Simulation summary

At the MS-PBEl level, Mg2Ir3Ga [R-3m, no. 166] shows a volume per atom of 16.0 A^3/atom.

According to PBEsol, Rb3ErV2O8 [P-3m1, no. 164] (under biaxial strain of +2.4% in the (11-20) plane) (remark: not the ground state) has an a-axis lattice constant of 6.045 Å, a lattice constant c of 7.980 Å, a density of 4.372 g/cm3, a mean NN distance of 2.006 Å, a minimum first-shell coordination distance d_min of Er of 2.231 Å and a longest Er–neighbour distance in the first coordination sphere of 2.268 Å.

At the r2SCAN+D3(BJ) level, SrHOBr [P63mc, no. 186] shows a hole effective mass (harmonic mean over directions) of 1.373 m_e.

According to revTPSS, Hg2CrAl3O8 [R-3m, no. 166] has a maximum spin magnetic moment on a single atom of 2.860 μB.